Simulation summary

In4Se4Sn (I-4); HSE06 with spin-orbit coupling; HSE06 direct–fundamental gap difference including SOC: 0.00 eV; HSE06 band gap reduction due to spin-orbit coupling: 0.14 eV
AuCu2TaTe4 (P-42m); HSE06 with spin-orbit coupling; HSE06 direct–fundamental gap difference including SOC: 0.76 eV; HSE06 band gap reduction due to spin-orbit coupling: 0.17 eV
Bi2Ca4O (Pnma); HSE06 with spin-orbit coupling; HSE06 direct–fundamental gap difference including SOC: 0.00 eV; HSE06 band gap reduction due to spin-orbit coupling: 0.47 eV
STe (P3_121); HSE06 with spin-orbit coupling; HSE06 direct–fundamental gap difference including SOC: 0.33 eV; HSE06 band gap reduction due to spin-orbit coupling: 0.03 eV